Computed values

crystal, case, method, remark, result
hydroxyl-covered monoclinic HfO2(-111) with OH densities of 2.3 nm⁻² (terminal) and 2.3 nm⁻² (bridging), "surface Hf atom (bonded to 6 O, and to N of the adsorbate; 1.7 Å below the adsorbate-free surface's top heavy atom; one of 2 alike) beside intact adsorbed Hf(NEtMe)4, θ = 0.76 nm⁻²", r2SCAN ΔSCF on r2SCAN+rVV10 geometries, "its lab check passed, but had no case like this; less sure for a transition metal in a compound", Hf 4f7/2 core-level shift with respect to the substrate line -0.05 eV; Hf 4f7/2 initial-state shift vs. the substrate line -0.01 eV; final-state component of the Hf 4f7/2 CLS (referenced to the substrate line) -0.04 eV
clean Ir(111), "Hf atom (in HfI3; bonded to 3 I, and to 3 Ir of the surface) of reacted HfI4 (split into HfI3 (on Ir) and I (on Ir)), θ = 0.98 nm⁻²", PBEsol ΔSCF on r2SCAN+rVV10 geometries, not checked against measurements; other products may be lower; less sure for a transition metal in a compound, "Hf 4f7/2 binding energy shift relative to Hf bonded to 4 I in gas-phase HfI4, with the work function of the adsorbate-free surface added -2.06 eV"
"hydroxylated monoclinic ZrO2(-111), with 4.5 bridging OH per nm²", "Hf atom (in C11H24HfN3; bonded to 3 N and 5 C, and to O of the surface) of reacted HfCp(NMe2)3 (turned into C11H24HfN3 (with H from the slab, on O)), coverage 0.75 per nm²", r2SCAN ΔSCF on r2SCAN+rVV10 geometries, not checked against measurements; other products may be lower; less sure for a transition metal in a compound, ΔEB(Hf 4f7/2) vs. gas-phase CpHf[N(CH3)2]3 (Hf bonded to 3 N and 5 C) 0.08 eV; initial-state part of the Hf 4f7/2 shift (relative to Hf bonded to 3 N and 5 C in gaseous HfCp(NMe2)3) 0.90 eV; final-state (screening) part of the Hf 4f7/2 shift (relative to Hf bonded to 3 N and 5 C in gaseous HfCp(NMe2)3) -0.82 eV
clean Ru(0001), "Hf atom (bonded to 12 C) of intact adsorbed HfCp2Me2, θ = 0.99 nm⁻²", PBEsol ΔSCF on r2SCAN+rVV10 geometries, "not checked against measurements; at best metastable, as a reacted form is lower; a charge-transfer final state, so the main line may lie higher; less sure for a transition metal in a compound", "core-level Hf 4f7/2 binding-energy shift (relative to Hf bonded to 12 C in gaseous HfCp2Me2, after adding the adsorbate-free surface's work function) -0.05 eV"